Simulation summary

With GGA-PBE, we obtain for a neutral Ru-on-Ni antisite (RuNi) in RuNiAl$_3$ intermetallic (I4mm, No. 107) (periodic cell with 25 atoms) an average outward displacement of the defect's nearest neighbors of 0.002 angstrom and a maximum displacement of a host atom from its unrelaxed position of 0.058 angstrom. With LDA, we obtain for the (11$\bar{2}$0) surface of MoIr intermetallic (P$\bar{6}$m2, No. 187) (6.8 Å thick) an electron work function of 4.68 eV. With GGA-PBE, we obtain for Bi substituting for Se (BiSe) in MoNbS$_2$Se$_2$ (P$\bar{6}$m2, No. 187) (sublattice concentration 1/8) a DOS near E$_F$ (about ±0.4 eV) of 0.308 states/eV per atom. With GGA-PBEsol, we obtain for the (010) surface of Zr$_4$CN$_3$ (C2/m, No. 12) (4.9 Å thick) a surface energy γ of 3.18 J m⁻². Calculations on a neutral Ga-on-Mn antisite (GaMn) in MnGa$_4$ intermetallic (Im$\bar{3}$m, No. 229) (periodic cell with 30 atoms) with SCAN yield a DOS near E$_F$ (about ±0.4 eV) of 0.371 states/eV per atom, a spin polarization near E$_F$ of 6.27 %, a total spin magnetic moment of the cell of 1.921 μB and a highest spin magnetic moment among all atomic sites of 1.851 μB. Calculations on Cs2PbCdBr5Cl (P4/mmm) with PET-OMat-S (machine-learned potential) yield a ΔE$_f$ of -1.44 eV atom⁻¹. With r²SCAN, we obtain for Se substituting for P (SeP) (3-fold site) in Al$_5$BN$_4$P$_2$ (P3m1, No. 156) (sublattice concentration 1/8) a DOS near E$_F$ (about ±0.4 eV) of 0.101 states/eV per atom. Calculations on a nanosheet of PbSe (lead(II) selenide) (Cmcm, No. 63) (2-layer slab) with rev-vdW-DF2 yield a ⟨d$_{NN}$⟩ of 2.831 angstrom, a thickness between the outermost atoms of 8.845 angstrom and a mean spacing of neighbouring layers of 5.995 angstrom. Calculations on the (010) surface of Cu$_2$GeSe$_3$ (copper germanium selenide) (Cc, No. 9) (17.6 Å thick) with SCAN yield an E$_{vac}$ − E$_{VBM}$ of 5.00 eV. With rVV10, we obtain for W2Mo2Se6TeS (P3m1) (remark: doubtful: it includes the strain energy of another functional's geometry) a ΔE$_f$ of -0.46 eV atom⁻¹. With PBE0@PBE, we obtain for neighborite (sodium magnesium trifluoride) a calculated band gap of 9.96 eV. With LDA, we obtain for Hf3Se5S (P31m) a harmonic mean of the directional hole effective masses of 0.300 m_e. Calculations on the (010) surface of InGa$_5$As$_6$ (indium gallium arsenide) (Cm, No. 8) (6.1 Å thick) with LDA (remark: doubtful: it includes the strain energy of another functional's geometry) yield a surface energy γ of 0.81 J m⁻². Calculations on NaAgP$_4$Bi$_2$Se$_{12}$ (P1, No. 1) with GGA-PBE yield a density of 4.776 g/cc, a ⟨d$_{NN}$⟩ of 2.341 angstrom, a length of lattice vector a of 7.100 angstrom, a lattice parameter b of 7.713 angstrom, a c-axis lattice parameter of 10.30 angstrom and a mean nearest-neighbour (NN) distance of sodium for a coordination number of 6 of 3.250 angstrom. With GGA-PBEsol, we obtain for Cd$_4$Se$_2$STe (Pm, No. 6) a ΔE$_f$ of -0.52 eV atom⁻¹. Calculations on N substituting for O (NO) (site 3 of 3) in Ruddlesden–Popper Sr$_3$Ti$_2$O$_7$ (I4/mmm, No. 139) (doped with 14.3% nitrogen) with GGA-PBE yield a total spin magnetic moment of the cell of 1 μB and a highest spin magnetic moment among all atomic sites of 0.567 μB.